Compound & Symmetry & System & Functional & Phonon contribution to the thermal conductivity along c at 300 K (Peierls–Boltzmann equation, GGA-PBEsol) [W/mK] & measured \\
\hline
chalcopyrite CuGaTe2 & I-42d & temperature: 300 & PBEsol & 12.90 & thermal conductivity = 0.064 W/(cm K) (chalcopyrite) \\